SiH2CH3 adsorbed on the Cu (111) facet was studied in rev-vdW-DF2, where its shortest bond from adsorbate Si to surface Cu equals 2.30 Å, its shortest bond from adsorbate H to surface Cu equals 1.80 Å, its C-H bond length within the adsorbate equals 1.10 Å, its C-Si bond length within the adsorbate equals 1.88 Å and its longest Si-H bond length within the adsorbate equals 1.58 Å.